Computed values

1. polar Pca2₁ phase of Hf0.5Zr0.5O2 with 6.25 cat.% Gd and compensating vacancies on 1.56% of O sites, ε = 0% (biaxial), (111) film, Hf15Zr15Gd2O63 SQS supercell, uniform P reversal along the tetragonal-mediated path: r2SCAN (remark: the same calculation in r2SCAN+rVV10 missed its lab check; real films switch at far lower fields) intrinsic switching field from the maximum slope of the energy path, forward 11.5 MV/cm, backward-switching intrinsic E_c, from the steepest gradient of the energy–polarization path 8.1 MV/cm
2. Gd-doped wurtzite GaN with Gd on 4.17% of cation sites, 0 GPa, one Ga46Gd2N48 quasirandom supercell, spatially uniform +P to −P switching through P6_3/mmc: r2SCAN+rVV10 (remark: 4f levels left out) volume per cation site at the transition state 22.70 Å³, axial ratio c/a of the saddle-point configuration 1.415, calculated bandgap energy (at the transition state) 1.8 eV
3. B2H6 adsorbed on Mo(110), with half a layer of O in threefold hollows (2×1), coverage 0.89 per nm², reacted: split into B2H5 (on Mo and O) and H (on Mo), 2 B-H bonds opened: r2SCAN+rVV10 (remark: not checked against measurements; other products may be lower) adsorption energy of the reacted state relative to the gas-phase molecule (negative if exothermic) -1.30 eV
4. elementary step CH3O* + * → CH3* + O* on Ru(0001): harmonic transition-state theory on rev-vdW-DF2 (remark: this method missed its lab check on barriers) log10 of the rate constant of the forward reaction in s⁻¹ at 200 °C 0.4, log10 of the rate constant of the forward reaction in s⁻¹ at 300 °C 2.6, log10 of the rate constant of the forward reaction in s⁻¹ at 400 °C 4.2, log₁₀(k_−1/s⁻¹), reverse step, per site with θ = 1 for each reacting adsorbate, T = 300 °C -6.7
5. initially bare Ag(100), after adsorbing 3.0 Br per nm², reaction 1/2 Br2(g) → Br(surface), 1.33 nm² cell: r2SCAN+rVV10 (remark: this method missed its lab check) integral reaction energy at this coverage, averaged from zero coverage -2.11 eV, average ΔE of reaction over the coverage range from 0.8 per nm² to the present coverage -2.12 eV
6. hydrolysis of Si(OH)3–OSiH3 (a cluster mimicking SiO2) at the Si–O bond promoted by H2SO4(aq), associative reaction path, 1 M etchant as a preformed complex, 3 added explicit waters: ωB97M-V/SMD//B3LYP-D4 (remark: this method missed its lab check; the change with temperature is unreliable) Gibbs free energy of activation ΔG‡ at 80 °C for the greatest climb from the reactants or any previously reached minimum 83.4 kJ mol⁻¹, log10 of the pseudo-first-order Eyring rate constant per bond in s⁻¹ at 80 °C and 1 mol/L preassociated etchant 0.5, Gibbs free energy of activation ΔG‡ at 160 °C for the greatest climb from the reactants or any previously reached minimum 99.1 kJ mol⁻¹, log10 of the pseudo-first-order Eyring rate constant per bond in s⁻¹ at 160 °C and 1 mol/L preassociated etchant 1.0
7. tungsten (W) (Im-3m), isolated [110] nanowire with a diameter of 0.6 nm, made, 8 atoms in one repeat length: RPBE on rescaled r2SCAN geometries N(E_F) 1.36 states/(eV atom)
8. P63mc phase of ZnO incorporating 2.6×10²¹ B atoms per cm³ in place of 6.25% of its Zn atoms, without spin-orbit coupling, periodic arrangement of neutral dopant atoms, undoped bulk r2SCAN cell dimensions: TASK on r2SCAN geometries (remark: not checked against measurements; the mass is rough, as the band is strongly mixed) relative band velocity at E_F (doped/undoped, with the dopant-array band-folding correction) 0.82
9. amorphous In-Ga-Zn oxide (In:Ga:Zn = 1:4:1), H atom (neighbours Ga at 1.74 Å (which has 4 O), Ga at 1.81 Å (4 O); nearest O at 2.44 and 2.44 Å) at an O vacancy holding one H (charge 0; as H on metal; the missing O was bonded to 3 Ga; nearest metals Ga at 1.8 Å, Ga at 2.0 Å, Ga at 2.3 Å, In at 2.9 Å and Zn at 3.1 Å): LAK on r2SCAN geometries (remark: a learned potential made the glass; the structure isn't a minimum in HSE06; this form is never the stable one in HSE06) s-like net spin within the atom's PAW radius 0.002 electrons
10. NH2/NH-terminated β-Si3N4(0001) (6.0 NH2 nm⁻², 6.0 NH nm⁻²), band of the symmetric N-H stretch of weakly hydrogen-bonded NH2 bonded to Si (3 modes per cell) at the reacting site before the step N-H* + Hf(OMe)4 → N-Hf(OMe)3* + MeOH, 1.5 nm² supercell: rev-vdW-DF2 (remark: not checked against measurements) absolute IR intensity A per cell (E-field perpendicular to the surface) 0.2 km/mol
11. amorphous In-Ga-Zn oxide (In:Ga:Zn = 10:1:1), O atom (neighbours In at 2.08 Å (which has 5 O), In at 2.20 Å (5 O), In at 2.27 Å (6 O)), defect-free, quenched sample 1: LAK ΔSCF on r2SCAN geometries (remark: not checked against measurements; a learned potential made the glass) O 1s XPS binding energy shift vs. the mean over O atoms in the defect-free film -0.16 eV
12. cleavage of the Si–O bond by aqueous F⁻ in the SiF3-OSi(OH)3 cluster model of SiO2, 3 additional explicit waters, etchant concentration 1 mol/L, associative mechanism, alternative to the lowest-energy path located: ωB97M-V/C-PCM//B3LYP-D4 (remark: this method missed its lab check; rough, as a constrained structure stands in for a saddle) Gibbs free energy of activation ΔG‡ at 25 °C for the greatest climb from the reactants or any previously reached minimum 57.0 kJ mol⁻¹
13. amorphous phase of In-Ga-Zn-O with 4:1:1 cation stoichiometry, In atom (neighbours O at 2.10, 2.11, 2.11, 2.20 and 2.35 Å; nearest metal In at 3.08 Å; 2.36 Å from the defect) at an O vacancy (charge +1; the missing O was bonded to 1 In, 1 Ga and 2 Zn; nearest metals Ga at 1.7 Å, Zn at 2.3 Å, In at 2.4 Å, Zn at 2.5 Å and Zn at 3.3 Å): r2SCAN (remark: a learned potential made the glass; it may ionize in a larger cell; this form is never the stable one in HSE06) s-like net spin within the atom's PAW radius 0.014 electrons, p contribution to the atom's net spin in its projector augmented-wave (PAW) sphere 0.017 electrons, spin-up minus spin-down d occupation in the atom's PAW sphere 0.007 electrons
14. gaseous BCl2(NCO), name: dichloro(isocyanato)borane: ωB97M-V//ωB97X-D3(BJ) positive-ion energy change on relaxing from the neutral's geometry -0.33 eV
15. TiI3/C54-TiSi2(111) (Si-terminated): optB88-vdW//rev-vdW-DF2 (remark: the same calculation in rev-vdW-DF2 missed its lab check) binding energy to the surface (negative if bound) -2.77 eV, formation energy (reference species: Ti(s), HI(g), H2(g)) -5.40 eV
16. CO2 + H channel of gas-phase HOCO dissociation, parent molecule: hydroxyformyl radical: ωB97M-V//ωB97X-D3(BJ) (remark: not checked against measurements) bond dissociation energy (BDE) at 0 K -0.04 eV